Computed values

We ran HSE06 on the (010) face of francium sodium iodide Fr₂Na₃I₅ (C2/m) (7.4 Å film) and found that its valence band maximum below the vacuum level is 5.57 eV.
We ran PET-OMAD-S (machine-learned potential) on a NaHClBr(010) slab (Cm) (8.8 Å film) and found that its surface energy σ is 0.12 J m⁻².